Simulation summary

[HSE06+D3(BJ)] AlIn5N6 (P31m) (remark: doubtful: it includes the strain energy of another functional's geometry): energy of mixing ΔE_mix (reference states: AlN and InN, both in space group P63mc) = 16.64 meV/atom
[HSE06+D3(BJ)] Al₅InN₆ (aluminum indium nitride) (P31m, No. 157) (remark: doubtful: it includes the strain energy of another functional's geometry): energy of mixing ΔE_mix (reference states: AlN and InN, both in space group P63mc) = 19.06 meV/atom
[PBEsol] ordered Al₀.₇₅In₀.₂₅N (P6₃mc, No. 186): energy of mixing ΔE_mix (reference states: AlN and InN, both in space group P63mc) = 33.82 meV/atom
[PBE] AlInN2 (P3m1) (remark: doubtful: the cell and its end members may not have kept one structure): energy of mixing ΔE_mix (reference states: AlN and InN, both in space group P63mc) = 118.5 meV/atom